Calculations on trigonal Mg3Ta6O11(01-11) (P-3m1, No. 164) (half a plane of Mg termination above Ta4O5, from the bulk band edges) with HSE06 hybrid DFT yield a CBM depth below vacuum of 3.23 eV. With HSE06 hybrid DFT, we obtain for cubic Na3SbO3(310) (I-43m, No. 217) (Na (out of NaO) termination above Na (out of NaO), O (out of NaO), O (out of NaO), half a plane of Na2O2, Sb (out of NaSb), Na (out of NaO), O (out of NaO) and Sb, from the bulk band edges) a CBM depth below vacuum of 0.50 eV. With r2SCAN+rVV10, we obtain for orthorhombic Sr5In2P6(010) (Pbam, No. 55) (half a plane of Sr termination above Sr and P, from the bulk band edges) a CBM depth below vacuum of 1.95 eV. Calculations on the (100) surface of Cs3MnF7 (P4/mbm) (ending in Cs over F, from the bulk band edges) with HSE06 hybrid DFT yield a CBM depth below vacuum of 3.05 eV. With r2SCAN+rVV10, we obtain for monoclinic C8H4ClN2OTl(012) (P21/c, No. 14) (H termination above TlH2 and C, from the bulk band edges) a CBM depth below vacuum of 2.58 eV. With r2SCAN+rVV10, we obtain for antifluorite Rb2S(110) (Rb2S termination above Rb2S, from the bulk band edges) a CBM depth below vacuum of 1.33 eV. Calculations on the (110) surface of sulvanite-type Cu3VTe4 (P-43m) (ending in half a plane of Cu2Te2 over CuVTe2, from the bulk band edges) with r2SCAN+rVV10 yield a CBM depth below vacuum of 3.74 eV. Calculations on orthorhombic Ba3Sr4O7(011) (Immm, No. 71) (half a plane of O termination above Sr, O, Sr, O and Ba, from the bulk band edges) with HSE06 hybrid DFT yield a CBM depth below vacuum of 0.39 eV. With r2SCAN+rVV10, we obtain for orthorhombic Cs2MnSnTe4(010) (Fddd, No. 70) (2 Te termination above Cs2MnSn, from the bulk band edges) a CBM depth below vacuum of 3.93 eV. With HSE06 hybrid DFT, we obtain for trigonal BaCaAg2As2(01-12) (P-3m1, No. 164) (Ag termination above As, from the bulk band edges) a CBM depth below vacuum of 2.35 eV. With r2SCAN meta-GGA, we obtain for CaGeO3 perovskite(010) (Pnma, No. 62) (O termination above Ge, from the bulk band edges) a CBM depth below vacuum of 4.57 eV. Calculations on triclinic RuP3(001) (P-1, No. 2) (P termination above Ru, from the bulk band edges) with r2SCAN meta-GGA yield a CBM depth below vacuum of 4.25 eV. With r2SCAN meta-GGA, we obtain for orthorhombic Ag2SbBS4(110) (Pmn21, No. 31) (BS termination above S, from the bulk band edges) a CBM depth below vacuum of 4.30 eV. Calculations on monoclinic Cu3POSe3(110) (Cm, No. 8) (half a plane of Se termination above Cu, from the bulk band edges) with r2SCAN meta-GGA yield a CBM depth below vacuum of 4.53 eV. Calculations on orthorhombic Ba2SnS3F2(001) (Pnma, No. 62) (2 S termination above half a plane of Ba and S, from the bulk band edges) with r2SCAN meta-GGA yield a CBM depth below vacuum of 2.28 eV. With HSE06 hybrid DFT, we obtain for tetragonal Cu2InGaSe4(110) (I-4, No. 82) (Se termination above CuGa, from the bulk band edges) a CBM depth below vacuum of 4.58 eV.